* 4H-SiC, oxygen at an interstitial site adjacent to a nitrogen-on-carbon substitution, 4H polytype, charge +1, Cs symmetry, atom: the defect's O, with 1 C and 1 Si as neighbours: r2SCAN Einstein frequency along the stiffest axis (all other atoms fixed) 1078 cm⁻¹, Einstein wavenumber along the intermediate principal axis (all other atoms fixed) 521 cm⁻¹, ν̃_E (softest axis, all other atoms fixed) 242 cm⁻¹
* alpha-quartz SiO2, hydrogen at an interstitial site adjacent to hydrogen at an interstitial site, charge 0, C2 symmetry, atom: the other of the defect's two H, with 1 H as neighbours: r2SCAN Einstein frequency along the stiffest axis (all other atoms fixed) 3226 cm⁻¹, Einstein wavenumber along the intermediate principal axis (all other atoms fixed) 762 cm⁻¹, ν̃_E (softest axis, all other atoms fixed) 594 cm⁻¹
* monoclinic HfO2 in P21/c, C on O's site next to Sc on Hf's site, charge +2, at a 3-fold site of O, C1 symmetry, atom: the defect's C, with 2 O, 2 Hf and 1 Sc as neighbours: r2SCAN Einstein frequency along the stiffest axis (all other atoms fixed) 885 cm⁻¹, Einstein wavenumber along the intermediate principal axis (all other atoms fixed) 714 cm⁻¹, ν̃_E (softest axis, all other atoms fixed) 488 cm⁻¹
* β-Si3N4, aluminum-on-silicon substitution, charge -1, Cs symmetry, atom: the defect's Al, with 4 N as neighbours: HSE06 at r2SCAN's lattice Einstein frequency along the stiffest axis (all other atoms fixed) 539 cm⁻¹
* diamond cubic Si in Fd-3m, N on Si's site, charge +1, Td symmetry, atom: the defect's N, with 4 Si as neighbours: r2SCAN Einstein frequency along the stiffest axis (all other atoms fixed) 422 cm⁻¹, Einstein wavenumber along the intermediate principal axis (all other atoms fixed) 421 cm⁻¹, ν̃_E (softest axis, all other atoms fixed) 413 cm⁻¹, Einstein wavenumber ν̃_E in the stiffest direction with the remaining atoms held fixed (supercell of 64 sites, one k-point) 417 cm⁻¹